First-principles data

A neutral Si vacancy (V_{Si}) (next to 4 Ge) in Ge2Si (P3m1) (Si-rich case, periodic cell with 36 atoms) was studied in PBE, where its defect formation energy equals 2.2 eV.
A neutral Ge vacancy (V_{Ge}) in phenacite-type Ge3N4 (Ge-rich case, periodic cell with 28 atoms) was studied in SevenNet-0 (machine-learned potential), where its defect formation energy equals 8.5 eV.
A neutral In vacancy (next to 4 Sb) in In4PSb3 (Pmm2) (32-atom cell, from the pure elements) was studied in PBEsol (remark: doubtful), where its defect formation energy equals 1.8 eV.
Within LDA, a neutral H interstitial defect (H_{i}) in BaCuP (P63/mmc) (relative to the pure elements, supercell of 24 atoms) is found to have a defect formation energy of -0.2 eV.
A neutral Ge vacancy (V_{Ge}) (site 5 of 6) in Ge5Si (R3) (Si-rich case, periodic cell with 24 atoms) was studied in PBE (remark: doubtful), where its defect formation energy equals 2.3 eV.
Within RPBE, a neutral Mo vacancy (V_{Mo}) in a sheet of MoS2 (in-plane biaxial strain ε = -2.4%, 36-atom cell, S-rich limit) (remark: doubtful: it includes the strain energy of another functional's geometry) is found to have a defect formation energy of 4.4 eV.
Within r2SCAN+rVV10, a neutral F interstitial defect (F_{i}) in CdHgS2 (R3m) (relative to the pure elements, supercell of 28 atoms) (remark: doubtful) is found to have a defect formation energy of -1.8 eV.
A neutral Se-on-Sb antisite in GeBiSbSe4 (R3m) (28-atom cell, from the pure elements) was studied in PET-MAD-S 1.6 (machine-learned potential) (remark: doubtful: it includes the strain energy of another functional's geometry), where its defect formation energy equals 1.3 eV.